Simulation summary

Crystal & Space group & Functional & Remark & Formation energy per atom [eV atom⁻¹] \\
\hline
LaScGeO$_{5}$ & C2/c & r²SCAN+D3(BJ)-ATM & doubtful: it includes the strain energy of another functional's geometry & -3.16 \\